First-principles data

Task: estimate the r2SCAN+rVV10 result for H1 In1 S1 Si1 (space group No. 11).
Answer: formation energy per atom -0.2 eV per atom

Q: What does r2SCAN+rVV10 give for CaLaCo4B4 (space group P4/mmm)?
A: The magnetic moment per atom is 0.0 μ_B/atom.

Q: What does r2SCAN+rVV10 give for F6 Rb1 V1 (space group No. 148)?
A: The mass density is 3.61 g/cc, the formation energy ΔEcp relative to the most competing phases is -169 meV/atom and the cohesive energy per atom is 4.52 eV per atom.

Task: estimate the r2SCAN+rVV10 result for B1 Cl4 Li1 (space group No. 82).
Answer: mass density 2.00 g/cc, formation energy ΔEcp relative to the most competing phases 31 meV/atom and cohesive energy per atom 3.65 eV per atom

Task: estimate the DFT (r2SCAN) result for Na2 O20 P1 Si2 Sr2 Ti4 V1 (space group No. 5).
Answer: average volume per atom 12 Å^3/atom

Q: What does r2SCAN with spin-orbit coupling give for Ag4 Sb2 Sr1 (space group No. 166)?
A: The E_inv (r2SCAN, negative for inverted bands) is -0.08 eV.

Q: What does r2SCAN+rVV10 give for As1 Au2 Ca2 Si1 (space group No. 187)?
A: The formation energy per atom is -0.8 eV per atom.

Q: What does hybrid DFT (HSE06) give for As1 O3 Tl1 (space group No. 28)?
A: The formation energy per atom is -1.1 eV per atom.

Q: What does linear response in PBEsol give for Re1 Tc2 Ti1 (space group No. 139)?
A: The λ is 0.91.

Task: estimate the vdW-DF-cx result for Ge2 I2 Te1 (space group No. 164).
Answer: magnetic moment per atom 0.0 μ_B/atom

Task: estimate the QSGW with the vertex result for cadmium silicon diphosphide chalcopyrite.
Answer: Eg (QSGW with vertex corrections) 2.22 eV and lowest direct QP bandgap (QSGW incl. vertex correction) 2.22 eV
Measurements on it find a band gap of 2.2 eV (chalcopyrite, 0 K) and a smallest direct gap of 2.71 eV (300 K, reflectance spectra).

Task: estimate the r2SCAN+D3 result for sodium azanide (space group No. 38).
Answer: formation energy per atom -0.4 eV per atom
Measurements on NaNH2 (Fddd) find a formation enthalpy of -123.8 kJ/mol (298.15 K).

Q: What does anisotropic Eliashberg theory in PBEsol give for As2 Ir2 K1 (space group No. 139)?
A: The critical temperature within the anisotropic Migdal–Eliashberg formalism is 0.0 K.

Task: estimate the r2SCAN+D3 result for antimonyl bromide (space group No. 62).
Answer: magnetic moment per atom 0.0 μ_B/atom

Task: estimate the r2SCAN+rVV10 result for TlSbSe2 (space group P63mc).
Answer: theoretical band gap Eg 0.2 eV
As measured, TlSbSe2 (monoclinic, P21) has a band gap of 0.82 eV (single crystal).

Q: What does r2SCAN+rVV10 give for Al1 Cu1 Li2 (space group No. 216)?
A: The formation energy per atom is -0.2 eV per atom.

Q: What does a learned potential, on a structure that the potential relaxed and DFT didn't give for H6 Tc1 Y2 Zr2 (space group No. 139)?
A: The equilibrium volume V0 from ML force field relaxation only (no DFT relaxation) is 11.76 Å^3/atom, the MLFF formation energy E_form of the MLFF-optimised structure without DFT re-optimisation is -0.610 eV per atom and the energy relative to competing phases from a machine-learning potential, on a geometry optimized with the potential but not with DFT is 46 meV/atom.

Task: estimate the DFT (r2SCAN) result for Cr3Si-type trimolybdenum silicide.
Answer: magnetic moment per atom 0.0 μ_B/atom

Q: What does DFT (PBEsol) give for Hg2 Mg1 Sr1 (space group No. 225) (wavelength: 633, thickness: 10)?
A: The CIE 1976 a,b chroma is 27, the solar absorptivity of a planar surface is 22 %, the daylight transmittance at a film thickness of 10 nm is 53 %, the width of the photon-energy interval showing hyperbolic behaviour is 0.00 eV and the polarization contrast in reflectance at 633 nm is 0 points.

Task: estimate the hybrid DFT (HSE06) result for I2 O1 Si2 (space group No. 12).
Answer: theoretical direct band gap 1.31 eV

Q: What does DFT (r2SCAN) give for Ga5 Pd1 (space group No. 140)?
A: The volume-normalized absorption cross-section of a small spherical particle in water, averaged over λ = 700–1350 nm is 2.3 μm² per μm³ and the volume-normalized absorption cross-section of a small spherical particle in water, averaged over λ = 400–700 nm is 7.2 μm² per μm³.

Q: What does DFT (r2SCAN) give for Cu1 P1 Se3 (space group No. 148)?
A: The theoretical band gap Eg is 0.0 eV.

Q: What does PBEsol, for the best-conducting or the mean polarisation give for Ca3MgCd4Zn2 (space group P4/mbm) (wavelength: 633, thickness: 10)?
A: The lowest plasmon energy ħω_p (highest-conductivity or averaged polarization) is 9.59 eV.

Task: estimate the DFT (r2SCAN) result for In1 Li2 Mg1 (space group No. 225).
Answer: mass density 3.42 g/cc, formation energy ΔEcp relative to the most competing phases 23 meV/atom, cohesive energy per atom 2.09 eV per atom and density of states at the Fermi level 0.29 per eV per atom

Q: What does DFT (r2SCAN) give for Br1 In2 Te1 (space group No. 166)?
A: The mass density is 5.57 g/cc, the formation energy ΔEcp relative to the most competing phases is 154 meV/atom, the cohesive energy per atom is 2.57 eV per atom and the density of states at the Fermi level is 0.51 per eV per atom.

Q: What does DFT (PBEsol) give for Mg3 Sr1 Tl1 (space group No. 129)?
A: The magnetic moment per atom is 0.0 μ_B/atom.

Q: What does DFT (r2SCAN) give for Ir1 Mg1 Th1 (space group No. 189)?
A: The magnetic moment per atom is 0.0 μ_B/atom.

Q: What does DFT (r2SCAN) give for Fe1 Li4 Sb2 (space group No. 129) (remark: or more)?
A: The heaviest principal electron mass is 50 m₀.

Q: What does DFT (r2SCAN) give for Rb4UO5 (space group I4)?
A: The mass density is 5.24 g/cc, the formation energy ΔEcp relative to the most competing phases is 37 meV/atom and the cohesive energy per atom is 4.64 eV per atom.

Q: What does hybrid DFT (HSE06) give for Ba2 Hf1 O6 Pb1 (space group No. 148)?
A: The theoretical direct band gap is 4.09 eV and the mass density is 8.39 g/cc.

Q: What does DFT (r2SCAN) give for sodium aluminum molybdate (space group No. 15)?
A: The magnetic moment per atom is 0.0 μ_B/atom.

Task: estimate the isotropic Eliashberg theory in PBEsol result for B4 Li1 Ta1 (space group No. 191).
Answer: isotropic Migdal–Eliashberg critical temperature 0.0 K